Computed values

aqueous cleavage of the Hf-O bond of Hf(OH)3-OZr(OH)3 (a cluster model of doped or mixed HfO2) by F⁻, 3 additional explicit waters, etchant concentration 1 mol/L, via initial coordination of the entering group to the metal / ωB97M-V/C-PCM//B3LYP-D4 (remark: this method missed its lab check; the change with temperature is unreliable; the metal has fewer neighbors than in many solids, so may react far more easily than its film; the metal may hold too few waters; ωB97M-V's barriers on metals are below measured ones; forms with a further bridge, which can be much lower, were left out) / log10 of the Eyring rate constant per bond (s⁻¹) at 80 °C and 1 M etchant 1.9
two-atom system of uncharged H and Ca in free space, spin treatment: unrestricted, state: lowest found / scalar-relativistic r²SCAN / ⟨S^2⟩ at 0.25 Å separation 0.76 / ⟨S^2⟩ at 0.3 Å separation 0.76 / ⟨S^2⟩ at 0.35 Å separation 0.76 / ⟨S^2⟩ at 0.4 Å separation 0.76 / ⟨S^2⟩ at 0.45 Å separation 0.76 / ⟨S^2⟩ at 0.5 Å separation 0.76
gaseous 1,2,4,5-C6H2F4, name: 1,2,4,5-tetrafluorobenzene / ωB97M-V//ωB97X-D3(BJ) (remark: the ion is at best metastable) / C-centred 2p character of the orbital holding the additional electron in the structurally relaxed anion 80 % / C-centred 2s character of the orbital holding the additional electron in the structurally relaxed anion 4 % / added-electron orbital character not attributable to occupied free-atom shells (geometry-optimized anion) 10 % / RMS radius of the excess-electron orbital in the relaxed anion 2.2 Å
clean (010) face of orthorhombic NiSi (Pnma, shortest axis b), surface Ni atom (bonded to 5 Si, and to Ga of the adsorbate; 0.1 Å below the adsorbate-free surface's top heavy atom) beside intact adsorbed GaEt3, surface coverage 0.89 nm⁻² / PBEsol ΔSCF on r²SCAN+rVV10 geometries (remark: its lab check passed, but had no case like this; the thin slab distorts; the surface is metastable, as it has a lower form; partly dissociated, with a bond stretched by over 18%; its calibration, in a metal, may not carry over; at best metastable, as a reacted form is lower) / binding energy of the Ni 2p3/2 photoemission line (zero at the Fermi level, calibrated using one measured line) 853.12 eV
SiH3Cl* -> SiH3* + Cl* on RhSi(011) with the MnP structure, Si-terminated, in the b < a < c setting / RPBE//rev-vdW-DF2 (remark: the saddle is mainly another motion than the bond's breaking) / activation barrier relative to the adsorbed reactant 0.04 eV / apparent activation energy relative to the gas-phase reactant 0.12 eV
amorphous Al2O3 surface bearing 7.2 OH groups per nm², reaction O-H* + MoOF4 → O-MoOF3* + HF at a full inhibitor layer of aniline (bound by aniline + OH* → C6H6N* + H2O; 4.5 per nm²), in-plane cell area 1.11 nm² / HSE06-D3(BJ)//r²SCAN+rVV10 (remark: not checked against measurements; from a constrained structure, not a true saddle; its electronic state is in doubt; one patch of a glass that a learned potential made; the slab has a lower form; the true top may be higher) / transition-state energy relative to the separated reactants 1.57 eV / reaction barrier from the adsorbed state 1.91 eV / increase in TS energy caused by the inhibitor, relative to the uninhibited surface, each at its best site 2.89 eV
RuAl(001)/KNbO3(001)/RuAl(001) capacitor (P4mm film, Ru-terminated electrodes) under short-circuit boundary conditions, thickness 17 cation planes, terminated by KO, RuAl in the CsCl structure strained to match the ferroelectric, abrupt junctions, single-domain state, plane 1 at the interface that P points away from / r²SCAN+rVV10 (remark: not checked against measurements; the electrode is strained by up to 5.8%) / average Bader charge of the cations in cation plane 13 0.83 e / average Bader charge of the cations in cation plane 14 2.85 e / average Bader charge of the cations in cation plane 15 0.83 e / average Bader charge of the cations in cation plane 16 2.79 e / average Bader charge of the cations in cation plane 17 0.78 e
two-atom system of uncharged Cu and Hg in free space, state: lowest found, ratio: interaction energy / unscreened nuclear repulsion energy / scalar-relativistic r²SCAN (remark: not checked against measurements) / Coulomb screening factor for atoms 2.4 Å apart -4.11e-05
gas-phase dissociation Fe(chd)(CO)2⁺ → Fe(chd)(CO) + CO⁺, chd: 1,3-cyclohexadiene / ωB97M-V//ωB97X-D3(BJ) (remark: not checked against measurements; the double hybrid and the other functionals disagree; spin-contaminated) / ΔE_diss(0 K) 9.18 eV
aniline adsorbed on β-Si3N4(0001) with 6.0 NH2 and 6.0 NH per nm², adsorbed without dissociation, 0.67/nm² / HSE06-D3//r²SCAN+rVV10 (remark: not checked against measurements) / adsorption energy E_ads (negative = exothermic) -0.71 eV
[InF(H2O)5]2+ cation in aqueous media, oct., spin mult. 1 / B3LYP-D4/C-PCM with 12 explicit outer waters / average In–F bond length 2.098 Å / average In–O distance to the coordinated water molecules 2.205 Å / number of H-bonds donated to outer-shell waters 10 / number of hydrogen bonds accepted from outer-sphere water molecules 3
a-Si2N2O with NH2, OH and NH surface densities of 1.7, 3.4 and 3.4 nm⁻², reaction N-H* + MoCl5 → N-MoCl4* + HCl, in-plane cell area 1.18 nm² / rev-vdW-DF2//r²SCAN+rVV10 (remark: not checked against measurements; its edge-sharing tetrahedra may be unusually reactive; one patch of a glass that a learned potential made; the slab has a lower form) / reaction energy including product desorption, relative to the separated reactants -0.28 eV
La3Ge3Cl2 in C2/m, r²SCAN geometry, b < c < a setting / r²SCAN with spin–orbit coupling + Boltzmann transport with a constant relaxation time (remark: the same calculation in r2SCAN missed its lab check on Hall coefficients for a constant mean free path; without dispersion, so weakly bound layers or chains may lie too far apart; the mean Hall coefficient's sign depends on the scattering that is assumed; so anisotropic that a polycrystal's value can lie far from the mean) / ordinary RH at 295 K (low-field limit, directional average, negative if electron-like) -4.75 ×10⁻¹⁰ m³/C
Ir(111), with a quarter layer of O in fcc hollows (2×2), surface Ir atom (bonded to H and 9 Ir; 1.2 Å below the adsorbate-free surface's top heavy atom; one of 3 alike) beside intact adsorbed AlEt3, coverage 0.98 per nm² / RPBE ΔSCF on r²SCAN+rVV10 geometries (remark: its lab check passed, but had no case like this; at best metastable, as a reacted form is lower) / binding energy of the Ir 4f7/2 photoemission line (zero at the Fermi level, calibrated using one measured line) 60.26 eV / binding energy offset of the iridium 4f7/2 photoemission peak from the substrate's own peak -0.55 eV
Si-N bond scission by aqueous H2SO4 in Si(NH2)3-N(SiH3)2 (a model cluster for Si3N4), extra explicit H2O: 3, etchant: 1 mol/L, preassociated, mechanism: associative / r²SCAN-D4/SMD//B3LYP-D4 (remark: this method missed its lab check) / Gibbs energy of the Si–O bond-forming transition state TS4 referenced to infinitely separated reactants at 25 °C -55.5 kJ/mol / ΔG(INT4) vs. separated reactants (adduct, 25 °C) -125.2 kJ/mol / free energy of TS5 (2 H transfers) relative to isolated reactants at 25 °C -53.4 kJ/mol / Gibbs free energy of the fifth intermediate (adduct) relative to the separated reactants at 25 °C -57.5 kJ/mol / relative free energy of TS6 (Si-N scission, 25 °C, isolated reactants = 0) -53.2 kJ/mol / ΔG(separated reactants → product complex) at 25 °C -116.7 kJ/mol
polar orthorhombic ZrO2 with Sn substituting for 3.12% of the cations, σ = 0, one Zr31SnO64 SQS supercell, coherent polarization reversal with polar/spacer layer exchange / r²SCAN+rVV10 (remark: this method missed its lab check; another path to the same state is lower; real films switch at far lower fields) / Ec,int from the path's maximum slope, forward direction 15.4 MV/cm / intrinsic switching field from the maximum slope of the energy path, backward 15.3 MV/cm
gaseous AlF3, partial pressure 10 Pa in 100 Pa of N2 / unimolecular rate theory on PBE0-D3(BJ) (remark: the same calculation in ωB97M-V missed its lab check on main-group rates) / decadic logarithm of the maximum total rate coefficient for single-step unimolecular decomposition in s⁻¹ at 100 °C -71.5 / decadic logarithm of the maximum total rate coefficient for single-step unimolecular decomposition in s⁻¹ at 200 °C -53.6 / decadic logarithm of the maximum total rate coefficient for single-step unimolecular decomposition in s⁻¹ at 300 °C -42.0 / decadic logarithm of the maximum total rate coefficient for single-step unimolecular decomposition in s⁻¹ at 400 °C -33.9
amorphous InGaZnO4 of low density (5.24 g/cm³), 16 O atoms (those within 4 Å of the defect) at an O vacancy holding two H (charge 0; as two H on metals; the missing O was bonded to 2 In and 1 Ga; nearest metals Ga at 1.8 Å, In at 2.3 Å, In at 2.4 Å, Ga at 3.2 Å and Ga at 3.4 Å) / r2SCAN (remark: not checked against measurements; a learned potential made the glass) / average initial-state O 1s core-level binding energy shift relative to the same atoms in the defect-free structure 0.11 eV
[Al(NCS)(H2O)5]2+ cation in aqueous media, octahedral, singlet, ligand bound by 1 N; ligand, in any protonation state: thiocyanate / B3LYP-D4/C-PCM with 12 explicit outer waters / mean coordination bond length ⟨Al–N_lig⟩ 1.915 Å / average Al–O distance to the coordinated water molecules 1.922 Å / number of H-bonds donated to outer-shell waters 10 / number of hydrogen bonds accepted from outer-sphere water molecules 3
tungsten (W) in Im-3m, suspended (110)-oriented film, 0.67 nm in thickness,, 3 atomic layers thick, top surface covered by an ordered chlorine overlayer at 7 atoms nm⁻², T = 300 K, current ∥ [1-1-1] / r2SCAN (remark: not checked against measurements; the adsorbed atoms are so close that they probably repel and overlap) / G_ball/W (ΔEF = -0.2 eV) 8.67 G₀/nm / G_ball/W (ΔEF = -0.1 eV) 8.49 G₀/nm / G_ball/W (ΔEF = +0.1 eV) 8.94 G₀/nm / G_ball/W (ΔEF = +0.2 eV) 8.36 G₀/nm
a 3-atom Ru cluster on monolayer 1T-SnS2, unreacted with the surface / rev-vdW-DF2 (remark: the same calculation in r2SCAN+rVV10 missed its lab check; a much lower form may have been missed; rests on an intact structure that is metastable against reacting with the surface; its magnetic state differs between methods; the flat form isn't level) / energy of the heaped or upright form less the flat-lying form 0.67 eV
the gas-phase reaction Si(OCH3)3(CH2CH2CH3) + SiH(OSiH3)3 → Si(OCH3)2(CH2CH2CH3)(Si(OSiH3)3) + CH3OH, second reactant: a molecular model of a hydride; surface modeled: silica / r²SCAN-D4//ωB97X-D3(BJ) (remark: not checked against measurements) / ΔH_rxn at 298 K 131.8 kJ/mol
fcc Cu(100) roughened by a half-monolayer strip of its own atoms between two straight steps, steps about 12.6 Å apart, 64 Å² surface cell / LAK + Boltzmann transport (remark: the same calculation in r2SCAN missed its lab check) / diffuse scattering fraction 1 - p (0 for specular scattering) 0.269 / current-direction-averaged slope of film resistivity versus inverse thickness per surface, thick-film limit 3.07 μΩ cm nm / surface-induced resistivity increment times thickness, Δρs·d, per surface (thick film, step-parallel transport along [011]) 1.39 μΩ cm nm / surface-induced resistivity increment times thickness, Δρs·d, per surface (thick film, transport along [01-1], perpendicular to the steps) 4.74 μΩ cm nm
gaseous TeH(iPr), name: hydrido(isopropyl)tellurium / ωB97X-D3(BJ) / ZPVE 2.751 eV
the gas-phase dissociative electron attachment e⁻ + Ru(C4H6)(CO)2 → Ru(CO)2⁻ + 1,3-C4H6, ligand: butadiene / r²SCAN-D4//ωB97X-D3(BJ) (remark: not checked against measurements) / reaction threshold energy from thermochemistry at 0 K 1.28 eV
cadmium telluride (CdTe) in F-43m, shear plane (111), shear direction [11-2], remaining stresses zero / r2SCAN / strain along the plane normal under 56% shear -5.1 %
In-Ga-Zn oxide (amorphous, 2:2:1 metal atomic ratio), O atom (bonded to 2 In and 1 Ga; 3.69 Å from the defect) at interstitial H (charge +1; as a hydroxyl; nearest metals Ga at 2.3 Å, Ga at 2.5 Å, Zn at 2.6 Å, In at 2.7 Å and Zn at 3.2 Å) / HSE06 on r²SCAN geometries (remark: such values missed their lab check; a learned potential made the glass) / ¹⁷O quadrupolar coupling constant C_Q 3.05 MHz
B at the coherent interface of Rh(111) with Ru(0001), one solute atom per 0.75 nm², matched at 1:1 surface cells, rotated by 0°, Ru strained by -0.6% and -0.6% / r2SCAN (remark: not checked against measurements; an idealized interface, with no sites tried inside the Ru; the host has moments that may be an artifact; the conductor would break within itself first) / free-surface segregation energy from an interstitial site in bulk Rh (negative if bound) (solute on the Ru fracture surface) 0.08 eV
bare Mo(110), reaction MoO2Cl2 → MoO2Cl2* (between the inhibitors) at a full inhibitor layer of butylamine (bound by BuNH2 → C4H10N* + ½ H2; 5.9 per nm²), 1.54 nm² cell, gas at 10 Pa / transition-state theory on rev-vdW-DF2//r²SCAN+rVV10 (remark: not checked against measurements; from a constrained structure, not a true saddle; the adsorbed precursor is ionized, so this holds only at about one per cell; the inhibitors move aside, over an unknown barrier; the top may be a constrained point on the way into the layer; with estimated vibrations) / log10(k/s⁻¹) from the adsorbed state at 400 °C -5.8
an adlayer of SiH on Si-terminated Mo5Si3(110), 1.01 nm² cell / rev-vdW-DF2 (remark: lies above a mixture of thinner and denser layers in rev-vdW-DF2) / surface work function at 4.0 adsorbates/nm² 4.67 eV / adsorbate Bader charge, averaged over the adlayer, at 4.0 adsorbates/nm² -0.03 e
4H-silicon carbide, substitutional Zn on the C site, 4H phase, C h-site, charge q = 0, 2 unpaired spins, defect density 1e20 cm⁻³ / PBEsol (partly with r²SCAN force constants) + T-matrix and Boltzmann transport (remark: the same calculation in r2SCAN missed its lab check; leaves out scattering by the defect's spin or reorientation; from a small supercell, whose images affect the defect strongly; sensitive to a small gap between the defect's levels) / average phonon-defect scattering rate at 2 THz due to force-constant changes only 2.1 ns⁻¹ / average phonon-defect scattering rate at 3 THz due to force-constant changes only 15 ns⁻¹ / average phonon-defect scattering rate at 4 THz due to force-constant changes only 94 ns⁻¹ / average phonon-defect scattering rate at 6 THz due to force-constant changes only 340 ns⁻¹ / average phonon-defect scattering rate at 8 THz due to force-constant changes only 200 ns⁻¹ / average phonon-defect scattering rate at 12 THz due to force-constant changes only 140 ns⁻¹
silicon (Si) in Fd-3m, decohesion at a (111) layer of interstitial hydrogen atoms, Γ_H = 7.8 nm⁻² (1 per primitive 2D cell), cell charge q = 0, cleaved between atomic planes spaced by 2.36 Å / r²SCAN+rVV10 on r²SCAN geometries (remark: not checked against measurements; the guests' form in the crystal is probably only metastable) / relaxed ΔW_sep per H atom (bulk-to-surface E_seg, negative if embrittling) -2.48 eV / relative change in relaxed W_sep vs. the pure crystal -91.1 % / relaxed work of separation W_sep (both surfaces combined) 0.303 J m-2